* substrate-free HfO2 film 5 cation layers thick, cut parallel to the (111) plane of the monoclinic P21/c crystal, 4 × (O → NH) per face per cell, cell area 49 Å²: r2SCAN+rVV10 (remark: not checked against measurements) mean bond length in cation layer 1 (counted from the surface, mean of both faces) 2.135 Å, mean bond length in cation layer 2 (counted from the surface, mean of both faces) 2.127 Å, mean bond length in cation layer 3 (counted from the surface, mean of both faces) 2.124 Å
* substrate-free ZrO2 film 3 cation layers thick, cut parallel to the (011) plane of the monoclinic P21/c crystal, without adsorbed species: r2SCAN+rVV10 (remark: not checked against measurements) mean bond length in cation layer 1 (counted from the face with the higher vacuum level) 2.074 Å, mean bond length in cation layer 2 (counted from the face with the higher vacuum level) 2.109 Å, mean bond length in cation layer 3 (counted from the face with the higher vacuum level) 2.059 Å
* substrate-free Hf0.5Zr0.5O2 film 5 cation layers thick, cut parallel to the (-111) plane of the monoclinic P21/c crystal, Hf and Zr ordered in alternating planes, 4 × (O → NH) per face per 44 Å² surface cell: r2SCAN+rVV10 (remark: not checked against measurements; sensitive to the arrangement of H) mean bond length in cation layer 1 (counted from the face with the higher vacuum level) 2.162 Å, mean bond length in cation layer 2 (counted from the face with the higher vacuum level) 2.137 Å, mean bond length in cation layer 3 (counted from the face with the higher vacuum level) 2.132 Å, mean bond length in cation layer 4 (counted from the face with the higher vacuum level) 2.145 Å, mean bond length in cation layer 5 (counted from the face with the higher vacuum level) 2.146 Å